Computed values

* InGaZnO$_{4}$ (amorphous, quench rate = 3 K/ps), O atom (neighbours Ga at 1.80 Å (which has 4 O), Zn at 1.93 Å (4 O), In at 2.21 Å (6 O)), defect-free, quenched sample 2, rearranged to a lower form, 1 eV broadening, energy scale calibrated to ZnO's measured peak: LAK with a full core hole on r2SCAN geometries (remark: not checked against measurements; a learned potential made the glass) X-ray absorption cross-section σ at O K-edge peak 1 of 3 1.06 Mb, O K-edge XAS intensity at the top of peak 2 of 3 (as a cross section) 0.70 Mb, O K-edge absorption cross section at the 3rd of 3 peaks 0.44 Mb